DFT results

| crystal | symmetry | system | theory | v_L (polycrystal) [km s⁻¹] | transverse wave speed c_T in a polycrystalline solid [km s⁻¹] | Debye temperature from elastic constants [K] | expt. |
|---|---|---|---|---|---|---|---|
| SrAlGeH | P3m1, #156 | under biaxial strain of +1% in the (0001) plane | DFT-PBEsol | 5.007 | 3.157 | 388.0 | - |
| B2 PdCa | - | - | SevenNet-0 (machine-learned potential) | 3.845 | 1.822 | 217.6 | - |
| K2NaScF6 | Fm-3m, #225 | using the K2NaAlF6 cell parameters | CHGNet 0.3.0 (machine-learned potential) | 6.295 | 3.203 | 442.9 | - |
| WV2 | Fd-3m, #227 | - | MACE-MPA-0 (machine-learned potential) | 5.666 | 3.023 | 413.7 | - |
| GaB3As4 | P-43m, #215 | - | DFT-PBEsol | 6.648 | 4.107 | 538.4 | - |
| Pb2Si | Fm-3m | - | PET-OMAD-S (machine-learned potential) | 2.423 | 0.797 | 88.52 | - |
| SrMg2N2 | P-3m1, #164 | under biaxial strain of +1.6% in the (0001) plane | DFT-PBEsol | 7.008 | 4.349 | 584.7 | - |
| Al | - | at p = 5 GPa | PET-OMAD-S (machine-learned potential) | 7.543 | 3.961 | 531.3 | Al (Fm-3m) at ambient pressure: longitudinal speed of sound 6.32 km/s (at 5 MHz), transverse speed of sound 3.1 km/s (torsion wave in bar); Al (fcc, Fm-3m) at ambient pressure: Debye temperature 390 K (calorimetric, approximate) |